Calculated properties

[PBEsol] Sc3GaO(110) surface [Pm-3m]: workfunction = 2.82 eV
[r2SCAN] V5WSi2 [P-4m2]: average volume per atom = 13.1 Å3/atom